Calculated properties

Sr2RhIr (Amm2)
functional: r²SCAN
minimum rhodium–iridium bond distance d_min: 2.40 angstrom
minimum strontium–rhodium bond distance d_min: 3.04 angstrom
minimum strontium–iridium bond distance d_min: 3.06 angstrom